Calculated properties

According to DFT-PBEsol, Nb_Si in the Mo(110)/a-SiO₂/Mo(110) stack with 1.8 excess O per nm² (2.6 Å from the electrode's outer plane at interface 1, at a site bonded to 4 O, 8.9×10¹³ per cm²) (remark: one site in one model) has a number of Bader electrons that the electrode gains from the defect of -0.23 and a Bader charge of the Nb atom of 1.99 e.
According to optB88-vdW//rev-vdW-DF2, splitting of Al(CH₃)₂F* into co-products Al(CH₃)F* and CH₃* on the (0001) face of ruthenium (remark: the same calculation in rev-vdW-DF2 missed its lab check; no saddle, as the path falls straight to the products; a reactant or product has no intact minimum) has an energy of the proposed path's top relative to the gas-phase reactant of -1.90 eV.
At the r2SCAN + dilute-defect thermodynamics level, Os_Al–Al_i complex in Os₂Al₃ (I4/mmm) (lowest such form found) (remark: not checked against measurements; uses lower magnetic states in which it wasn't relaxed) shows an effective (Arrhenius) formation energy at 300 °C (stoichiometric crystal) of 6.70 eV, an effective (Arrhenius) formation energy at 300 °C (0.2 at.% excess Al) of 7.50 eV and an effective (Arrhenius) formation energy at 300 °C (0.2 at.% excess Os) of 5.90 eV.
According to DFT-r2SCAN, interstitial H next to interstitial O in beta-Si3N4 (P63/m) (net spin 1 μB at charge -2 and 0 μB at charge -3, in a metastable form at charge -3) (remark: one charge is never the lowest (negative U); the pair isn't bound at some charges; one charge would lose its carrier to a band; from an extrapolated curve; such barriers missed their lab check, and real ones can be far lower) has a Marcus capture barrier (electron capture at charge -2) of 0.48 eV, a classical capture barrier from the configuration-coordinate curves (hole capture at charge -3) of 2.02 eV and a Marcus capture barrier (hole capture at charge -3) of 1.64 eV.
According to RPBE//rev-vdW-DF2, the reaction Al(acac)(CH3)* → Al(acac)* + CH3* on Al/Sc-terminated Al3Sc(111) (acac: acetylacetonate) has an activation barrier from the adsorbed reactant of 0.64 eV.
According to DFT-r2SCAN, an O atom (bonded to 3 In; 3.31 Å from the defect) at an O vacancy holding two H (charge +2; as one H on metal and a hydroxyl; the missing O was bonded to 2 In and 2 Zn; nearest metals Zn at 1.9 Å, In at 2.2 Å, In at 2.2 Å, Zn at 2.6 Å and Zn at 3.5 Å) in a-InGaZnO (In:Ga:Zn = 2:1:1) (remark: not checked against measurements; a learned potential made the glass; without the cell's charged background, about 0.2 eV higher per unit of positive charge; with the core hole its sign may differ) has an initial-state O 1s binding-energy shift (relative to its element's mean in the defect-free film) of -0.27 eV and an initial-state O 1s binding-energy shift (relative to the same atom without the defect) of 0.17 eV.
According to r2SCAN+rVV10, a Cu monomer on a pseudomorphic Ni monolayer supported on Cu(100) (remark: this method missed its lab check on metal adatoms; the added element's arrangement is assumed) has an adsorption energy from the free atom (negative if bound) of -3.697 eV.
At the PBEsol on HSE06 geometries level, the model's 5 O atoms bonded to two Hf in the amorphous HfO2 in a stack of HfO2 on Ge(001) (remark: atoms' shifts narrowly missed their lab check; one small model of the interface) shows a mean initial-state O 1s binding-energy shift (relative to the mean line inside the amorphous HfO2) of -0.45 eV, a lowest initial-state O 1s binding-energy shift (relative to the mean line inside the amorphous HfO2) of -0.78 eV and a highest initial-state O 1s binding-energy shift (relative to the mean line inside the amorphous HfO2) of -0.14 eV.
At the ωB97M-V//r2SCAN+rVV10 with a CCSD(T) cluster correction level, the reaction Si-H* + SiH3(NSi2H6) → Si-SiH3* + disilazane on Si(100)-(2×1), with one H on each dimer atom (1.18 nm² cell) (remark: not checked against measurements) shows a reaction energy (from the separated reactants to the adsorbed products) of -0.07 eV, a reaction energy (from the separated reactants to the separated products) of 0.28 eV and a desorption energy of the gaseous product of 0.35 eV.
At the r2SCAN+rVV10 level, Fe on pristine free-standing 1L h-BN (single atom) (at the transition state for passing through) shows a deformation energy of the sheet of 10.51 eV.
According to harmonic transition-state theory on RPBE//rev-vdW-DF2, CHOH* → CH* + OH* on the Si-terminated ZrSi₂(021) surface (c < a < b) has a log10 of the forward rate constant in s⁻¹ (200 °C) of 4.5, a log10 of the forward rate constant in s⁻¹ (300 °C) of 6.0, a log10 of the forward rate constant in s⁻¹ (400 °C) of 7.1 and a log10 of the backward rate constant in s⁻¹ (300 °C, per site at unit coverages) of -12.0.
According to PBEsol ΔSCF on r2SCAN+rVV10 geometries, a C atom (in C5H13O2Si; bonded to 2 H and 2 C) of the adsorbed product of the step O-H* + Si(nPr)(OMe)3 → O-Si(nPr)(OMe)2* + MeOH on (-111)-oriented monoclinic HfO₂ after surface hydroxylation (2.3 × 10¹⁴ terminal and 2.3 × 10¹⁴ bridging OH groups/cm²) (coverage 0.76 per nm²) (remark: its lab check passed, but had no case like this; the product may have lower forms) has a core-level C 1s binding energy (from the vacuum level of the adsorbate-free surface, calibrated to one measured line) of 289.74 eV.
According to DFT-r2SCAN, an O atom (bonded to 3 In and 1 Zn; 3.06 Å from the defect) at interstitial H (charge -1; as a hydroxyl; nearest metals Zn at 2.6 Å, Ga at 2.6 Å, In at 2.8 Å, Ga at 2.9 Å and Zn at 3.3 Å) in a-InGaZnO (In:Ga:Zn = 3:2:1) (remark: not checked against measurements; a learned potential made the glass; metals trap two of the electrons, and in HSE06 such forms are almost never as stable as charge +1; includes a lasting rearrangement of the glass; without the cell's charged background, about 0.2 eV higher per unit of positive charge; with the core hole its sign may differ) has an initial-state O 1s binding-energy shift (relative to its element's mean in the defect-free film) of -0.09 eV and an initial-state O 1s binding-energy shift (relative to the same atom without the defect) of 0.12 eV.
According to RPBE on r2SCAN geometries, Agᵢ migration in TiSi₂ (Fddd) (axes a < b < c) (remark: not checked against measurements) has a migration barrier (along [110]) of 0.45 eV, a migration barrier (in all three dimensions) of 0.59 eV and a solution energy at the highest saddle (against bulk Ag) of 4.62 eV.
According to rev-vdW-DF2, CH₂CHC/Mo₃Si(110) (Si-terminated) (remark: this method missed its lab check) has a formation energy (against CH4(g) and H2(g)) of 2.96 eV.
At the CCSD(T)//ωB97X-D3(BJ) level, the gas-phase dissociative ionization e⁻ + AlH(NMe2) → AlH⁺ + NMe2 + 2 e⁻ (remark: not checked against measurements) shows a thermochemical threshold energy at 0 K of 10.80 eV.
According to LAK ΔSCF on r2SCAN geometries, an In atom (with a share of the trapped electrons; neighbours O at 2.09, 2.10, 2.14 and 2.19 Å; nearest metal In at 2.95 Å; 3.92 Å from the defect) at interstitial H (charge -1; as a hydroxyl; nearest metals In at 2.6 Å, In at 2.6 Å, Zn at 2.7 Å, In at 2.7 Å and In at 2.9 Å) in amorphous ternary oxide containing indium and zinc in a mole ratio of 1 to 1 (remark: not checked against measurements; a learned potential made the glass; it may ionize in a larger cell; metals trap two of the electrons, and in HSE06 such forms are almost never as stable as charge +1; without the cell's charged background, about 0.2 eV higher per unit of positive charge) has a core-level In 3d binding-energy shift (relative to its element's mean in the defect-free film) of -0.11 eV.
At the r2SCAN+rVV10 level, a free-standing (0001) film of 10 cation layers cut from wurtzite (P63mc) GaN (bare) (remark: not checked against measurements; the relaxation didn't fully converge) shows a spacing between cation layers 1 and 2 (counted from the polarization's positive face) of 2.639 Å, a spacing between cation layers 2 and 3 (counted from the polarization's positive face) of 2.592 Å, a spacing between cation layers 3 and 4 (counted from the polarization's positive face) of 2.589 Å, a spacing between cation layers 4 and 5 (counted from the polarization's positive face) of 2.587 Å, a spacing between cation layers 5 and 6 (counted from the polarization's positive face) of 2.586 Å and a spacing between cation layers 6 and 7 (counted from the polarization's positive face) of 2.584 Å.
According to ωB97M-V/SMD//B3LYP-D4, the third intermediate in the aqueous cleavage of the Si-N bond of Si(NH2)2(OH)-NHSiH3 (a cluster model of silicon nitride) by water (helped by ethylenediamine) (3 further explicit waters, etchant at 1 mol/L, associative path; at this point: adduct) has a Si-N Wiberg bond order (bond to the leaving group) of 0.40, an intrinsic atomic orbital charge on the central Si of 1.74 e and an intrinsic atomic orbital charge on the leaving N of -0.94 e.
According to DFT-HSE06, interstitial copper in α-quartz SiO₂ (P3₂21) (net spin 0 μB at charge +1 and 1 μB at charge 0) (remark: one charge is never the lowest (negative U)) has a mass-weighted displacement ΔQ between the charge states (+1/0) of 8.94 amu^½ Å and a largest displacement of an atom between the charge states (+1/0) of 0.93 Å.
According to DFT-r2SCAN, a free-standing 0.57 nm diameter [001] nanowire of NiSi (Pnma) (12 atoms per repeat, as Ni6Si6) has a share of the bulk's bonds lost in the ideal cut (bonds of up to 2.72 Å) of 41 % and a share of undercoordinated atoms in the ideal cut of 100 %.
At the ωB97X-D3(BJ) level, gaseous YCl2Br (name: bromodichloroyttrium) shows a Hirshfeld charge on the Y atom of 0.84 e, a Hirshfeld charge on each Cl atom of -0.29 e and a Hirshfeld charge on the Br atom of -0.27 e.
According to HSE06 (relaxed in HSE06), interstitial O in amorphous InGaZnO4 (at a site where it rests at charge 0 as a peroxide ion, with O bonded to Ga at 1.84 Å, In at 2.18 Å, and O bonded to Zn at 1.98 Å, Zn at 2.02 Å) (remark: a learned potential made the glass; not checked against measurements, and a related check on crystals missed; one site in one model) has an effective correlation energy U of -0.69 eV.
At the harmonic transition-state theory on optB88-vdW//rev-vdW-DF2 level, the reaction chain-C6* → CCCC* + C2* on Si-terminated tetragonal WSi2(112) (chain-C6: a chain of bare carbon atoms) (remark: the same calculation in rev-vdW-DF2 missed its lab check on barriers) shows a log10 of the forward rate constant in s⁻¹ (200 °C) of -10.0, a log10 of the forward rate constant in s⁻¹ (300 °C) of -5.7, a log10 of the forward rate constant in s⁻¹ (400 °C) of -2.7 and a log10 of the backward rate constant in s⁻¹ (300 °C, per site at unit coverages) of 4.8.